MnP-type rhodium silicide
functional: r2SCAN
slope of wavenumber versus pressure for the highest mode at the Brillouin zone centre: 3.64 cm⁻¹ per GPa
mode Grüneisen parameter of the highest-frequency zone-center phonon: 1.68
pressure coefficient of the highest-frequency Raman mode: 3.64 cm⁻¹ per GPa
lowest mode Grüneisen parameter among Γ-point phonons above 50 cm⁻¹: 0.28
bulk modulus under hydrostatic pressure: 202 GPa
highest Γ-point phonon frequency without LO–TO splitting: 440 cm^-1